Calculations on SrTi2SnS6 (P4/mmm) (at 6 GPa) with DFT-PBEsol yield a unit-cell parameter a of 4.600 Å, a lattice parameter c of 9.204 Å, a volumetric mass density of 4.216 g cm⁻³, a mean nearest-neighbour distance of 2.488 Å, a minimum distance from Sn to its nearest neighbors of 3.220 Å and a maximum distance from Sn to its first-shell neighbors of 3.252 Å.